Simulation summary

According to DFT (r2SCAN), trigonal Sr2Ag6In (P-3m1, trigonal) has an incompressibility of 58 GPa. According to band alignment (HSE06, as a correction to r²SCAN), a (0001) slab of trigonal SrGeTeO6 (P312, trigonal) (remark: about 2.3 eV more on a face of like energy) has a HSE06 barrier height min(Φ_e, Φ_h) from SiC (cubic) for the most stable surface orientation of -0.94 eV. At the HSEsol level, LuBi7Zn16V8O48 (P1) shows a computed band gap E_g of 4.2 eV. According to DFT (r2SCAN), monoclinic Pb8ScIn15O40 (Cm, monoclinic) has a magnetization M of 0.0 μ_B/atom.